Calculated properties

formula & theory & remark & result \\
\hline
Ge0.875Sn0.125/Si0.4375Ge0.5625 heterostructure, pseudomorphic on Ge0.875Sn0.125(001) & HSE06 + SOC & - & CBM of Si0.4375Ge0.5625 relative to Ge0.875Sn0.125 -0.130 eV; VBM of Ge0.875Sn0.125 relative to Si0.4375Ge0.5625 0.231 eV; theoretical energy gap of Ge0.875Sn0.125 0.268 eV; theoretical energy gap of Si0.4375Ge0.5625 0.369 eV \\
In0.9375Al0.0625As0.3125P0.6875/ZnSe0.25Te0.75 heterostructure, pseudomorphic on InAs0.5P0.5(110) & HSE06 + SOC & this method failed a lab check: barrier for electrons & CBM of ZnSe0.25Te0.75 relative to In0.9375Al0.0625As0.3125P0.6875 0.916 eV \\